DFT results

ScZnGa [P63/mmc] | DFT-r2SCAN | avg. Bader vol. (Sc): 11.9 Å³ | avg. Bader vol. (Zn): 18.2 Å³ | avg. Bader vol. (Ga): 21.8 Å³
C7H5KO5S [P-1] | r2SCAN+rVV10 | avg. Bader vol. (K): 19.8 Å³ | avg. Bader vol. (H): 5.0 Å³ | avg. Bader vol. (C): 9.8 Å³ | avg. Bader vol. (O): 17.7 Å³ | avg. Bader vol. (S): 5.1 Å³
Sc5Rh2 [C2/c] | DFT-r2SCAN | avg. Bader vol. (Sc): 14.7 Å³ | avg. Bader vol. (Rh): 37.0 Å³
Ba3Ag4Sn4 [Immm] | DFT-r2SCAN | avg. Bader vol. (Ba): 29.3 Å³ | avg. Bader vol. (Ag): 27.3 Å³ | avg. Bader vol. (Sn): 33.4 Å³
CaZnO2 [Pna21] | DFT-r2SCAN | avg. Bader vol. (Ca): 12.9 Å³ | avg. Bader vol. (Zn): 11.4 Å³ | avg. Bader vol. (O): 16.1 Å³
Ba5SnBi2 [Pnma] | r2SCAN+rVV10 | avg. Bader vol. (Ba): 33.7 Å³ | avg. Bader vol. (Sn): 58.6 Å³ | avg. Bader vol. (Bi): 61.9 Å³
VMo5Cr4 [P4/mmm] | DFT-r2SCAN | avg. Bader vol. (V): 10.4 Å³ | avg. Bader vol. (Mo): 16.3 Å³ | avg. Bader vol. (Cr): 11.4 Å³
K2In2B2P4O16(OH)2 [P-1] | DFT-r2SCAN | avg. Bader vol. (K): 19.3 Å³ | avg. Bader vol. (In): 11.4 Å³ | avg. Bader vol. (H): 2.7 Å³ | avg. Bader vol. (B): 1.1 Å³ | avg. Bader vol. (P): 2.7 Å³ | avg. Bader vol. (O): 15.5 Å³
GdAu2 [I4/mmm] | DFT-r2SCAN | avg. Bader vol. (Gd): 16.2 Å³ | avg. Bader vol. (Au): 24.0 Å³
Pr11Ni4In9 [Cmmm] | DFT-r2SCAN | avg. Bader vol. (Pr): 23.5 Å³ | avg. Bader vol. (Ni): 21.3 Å³ | avg. Bader vol. (In): 32.1 Å³
PdPt12Zn3 [P4/mmm] | DFT-r2SCAN | avg. Bader vol. (Pd): 13.5 Å³ | avg. Bader vol. (Pt): 16.3 Å³ | avg. Bader vol. (Zn): 9.7 Å³
Ti3ZnB4 [Pmmm] | DFT-r2SCAN | avg. Bader vol. (Ti): 9.1 Å³ | avg. Bader vol. (Zn): 16.3 Å³ | avg. Bader vol. (B): 9.3 Å³